With r2SCAN, we obtain for Lu2CuPS2 in C2/m, monoclinic a bulk modulus B of 76 GPa.
Calculations on Ba2NCl in R-3m, rhombohedral with PBE yield a net magnetic moment μ of 0.00 Bohr magnetons per atom.
Calculations on TiTaO4 in C2/m, monoclinic with r2SCAN+rVV10 yield a heat of formation of -3.19 eV per atom.
Calculations on orthorhombic Mo2C with r2SCAN yield a heat of formation of -0.13 eV per atom. In the lab, it shows a formation enthalpy of -52.3 kJ/mol (orthorhombic, 298 K).